Simulation summary

| Compound | Space group | Case | Theory | Remark | Result | experiment |
|---|---|---|---|---|---|---|
| ordered InP0.25Sb0.75 | R3m | cell parameters taken from Ga4PSb3 | rSCAN | - | DOS within ~0.2 eV of EF 0.026 states/eV per atom | - |
| In4O5Te | C2/m | - | r²SCAN+rVV10 | - | enthalpy of formation -1.22 eV per atom | - |
| La3NOS2 | C2/m | under +0.75% shear between [100] and [010] | PBE0 | - | computed min. direct gap 3.646 eV | - |
| MgVO2 | C2/m | +1% uniaxial strain along [100] | DFT-HSE06 | - | computed bandgap energy 2.78 eV | - |
| GaAg2BSeS3 | P1 | - | r²SCAN+D3(BJ) | doubtful | harmonic average of the effective mass of holes over crystal directions 0.769 m_e | - |
| RuPdSi2 | Fm-3m | - | DFT-PBEsol | - | volume per atom 13.1 Å³ per atom | - |
| Al3Co2Mg | P4/mmm | - | MACE-MPA-0 (machine-learned potential) | - | lowest zone-center optical phonon frequency (negative if imaginary) 111.2 1/cm | - |
| LiVSeS2 | Cm | - | DFT-HSE06 | - | computed bandgap energy 1.65 eV | - |
| Cs3Rb5S4 | Pm | - | HISS+SOC | - | computed min. direct gap 3.334 eV | - |
| MoTiSiGe3 | C2 | -1.5% biaxial strain in the (010) plane | DFT-r2SCAN | doubtful | E_strained − E_unstrained 7.196 meV per atom | - |
| SrBa2O3 | Cmcm | - | mBEEF | - | volume per atom 19.6 Å³ per atom | - |
| Cu3Ga | I4/mmm | - | DFT-r2SCAN | - | density 8.903 g/cc; average nearest-neighbor distance ⟨dNN⟩ 2.576 Å; lattice constant a 3.658 Å; lattice parameter c 7.257 Å; avg. NN distance at the Ga site (12 neighbors) 2.580 Å | - |
| AlCuRu | I4mm | - | DFT (LDA) | - | enthalpy of formation -0.16 eV per atom | - |
| Co4Cr3Ge2 | P-3m1 | - | HISS | doubtful: the cell isn't fully relaxed | DOS within ~0.2 eV of EF 0.354 states/eV per atom; spin polarisation of the electronic states near the Fermi level 12.37 %; largest local magnetic moment (spin contribution) 3.784 μB | - |
| AlMn | Pm-3m | - | v2-sregTM | - | DOS within ~0.2 eV of EF 0.795 states/eV per atom; average vF 3.710 10⁵ m/s; spin polarisation of the electronic states near the Fermi level -5.86 %; largest local magnetic moment (spin contribution) 2.752 μB | AlMn (τ, P4/mmm): ordered moment 1.94 μB (for Mn) |
| Ta2MgC | P63/mmc | - | DFT-HSE06 | - | computed bandgap energy 0.00 eV | - |
| Li5Se | P-62m | - | DFT-r2SCAN | - | out-of-plane (c-axis) ρλ product 26.63 10⁻¹⁶ Ω m² | - |
| Cd2ZrN2 | P-3m1 | - | DFT-r2SCAN | - | density 7.720 g/cc; average nearest-neighbor distance ⟨dNN⟩ 2.334 Å; lattice constant a 3.308 Å; lattice parameter c 7.807 Å; avg. NN distance at the Cd site (3 neighbors) 2.489 Å | - |
| Sn8Cu2AuAg | I4/mmm | - | SevenNet-l3i5 (machine-learned potential) | - | enthalpy of formation -0.02 eV per atom | - |
| Sn2TiWS8 | C2/m | - | PBEsol+DMFT | - | largest long-lived d-shell local moment in the paramagnetic state 0.070 μB; instantaneous d-shell moment (maximum over sites) 1.442 μB; m*/m_band 1.026 | - |
| Ba2Zn2SiAl | P-6m2 | - | DFT-HSE06 | - | computed bandgap energy 0.00 eV | - |
| LiCa2NS | P4/mmm | - | HSEsol | - | computed bandgap energy 2.03 eV | - |
| Ti | P6/mmm | - | DFT-r2SCAN | - | electrical resistivity at 300 K 56.8 μΩ-cm | Ti (P63/mmc): resistivity 43.1 μΩ cm (298 K) |
| TlRbGeCl5Br | Imm2 | - | DFT-r2SCAN | - | maximum phonon frequency at Γ (simulation cell) 303.5 1/cm; enthalpy of mixing ΔH_mix from the I4mm end members Rb2GeCl5Br and Tl2GeCl5Br 0.680 meV per atom | - |